Formula & Case & Functional & Remark & Result \\
\hline
monoclinic HfO2 & Ta–Sn defect pair (Ta_Hf–Sn_Hf), overall spin moment 0 μB when the defect charge is +1, 1 μB when it is 0, metastable arrangement when it is 0 & DD-r2SCAN & one charge is never the lowest (negative U); such barriers missed their lab check, and real ones can be far lower & Marcus capture barrier (electron capture at charge +1) 0.11 eV \\
C11b-WSi2 (114)[1-10] STGB with interstitial O & solute coverage of one atom per 0.82 nm² & r2SCAN meta-GGA & not checked against measurements & Rice-Wang change in the work of separation per solute atom (negative if embrittling) (solute at its most stable site on either fracture surface) -2.32 eV; change in the work of separation per area (solute at its most stable site on either fracture surface) -0.46 J/m² \\